First-principles data

r²SCAN run on Au1 Mo1 Ni1 Ti1 [P4mm] finished: volumetric mass density = 11.17 g cm⁻³, mean nearest-neighbor separation = 2.636 Å, a = 3.184 Å, c = 5.857 Å, mean Mo-site bond distance (CN = 14) = 2.843 Å
HSE run on B2 P1 Sb1 [R3m], +3% biaxial strain in the (11-20) plane finished: calculated E_gap = 0.70 eV
optB86b-vdW run on half-Heusler ScRhTe (remark: without LO-TO splitting) finished: maximum zone-center phonon frequency (no LO-TO splitting) = 224 cm⁻¹
r²SCAN run on Fr3YF6 [I4/m] finished: E_f = -3.52 eV/atom
r²SCAN run on Al1 Bi2 F1 O4 [C2/m] finished: electron effective mass = 0.67 m0
r²SCAN+D3(BJ) run on Sb2 Se2 Te1 [R-3m], -2% uniaxial strain along [11-20] finished: average lateral strain = 0.675 %
LDA run on Bi1 Cu2 La1 O2 Se2 [P4mm], +1.5% biaxial strain in the (100) plane finished: volume per atom = 17.3 A^3/atom
GGA-PBEsol run on Mo2 P3 [P-6m2], +0.75% biaxial strain in the (0001) plane (remark: without LO-TO splitting) finished: maximum zone-center phonon frequency (no LO-TO splitting) = 557 cm⁻¹
r²SCAN run on K2 Li2 O4 Th1 [C2/m], -2.25% biaxial strain in the (001) plane, other dimensions held finished: lowest optical phonon frequency at Γ (imaginary shown as negative) = 86.07 cm⁻¹, direction-averaged optical dielectric constant = 3.058, n_∞ (orientational average) = 1.749
r²SCAN run on Ir2 Mn1 [Cmmm] (remark: without LO-TO splitting) finished: maximum zone-center phonon frequency (no LO-TO splitting) = 260 cm⁻¹
HSEsol run on H1 In1 Se1 [P-1], on the lattice of AuSeH finished: calculated E_gap = 0.00 eV
PBEsol on HSE06 bands+SOC run on ZnGeN2 [R-3m] (remark: doubtful) finished: 300 K ab-plane hole mobility μ_h = 52.66 cm²/(V s), 300 K hole mobility along the crystallographic c axis = 91.92 cm²/(V s), μ_h (strain-plane average, 300 K) = 72.29 cm²/(V s), μ_h,⊥ (⊥ to strained plane, T = 300 K) = 52.66 cm²/(V s)
SevenNet-l3i5 (machine-learned potential) run on Al4 Ga1 In1 N3 P3 [Cm] finished: volume per atom = 15.9 A^3/atom
HSE run on Mo3 Ru4 V1 [P-6m2] (remark: doubtful) finished: bulk modulus B = 297 GPa
PET-OMat-S (machine-learned potential) run on ordered GaP0.2As0.6Sb0.2 [R3m], +0.75% uniaxial strain along [11-20] finished: volume per atom = 24.5 A^3/atom
r²SCAN run on TaAu5 [C2/m], -1.5% biaxial strain in the (001) plane finished: DOS near E_F (about ±0.2 eV) = 0.418 states/eV per atom, mean in-plane stress σ_∥ (positive = tensile) = -2.349 GPa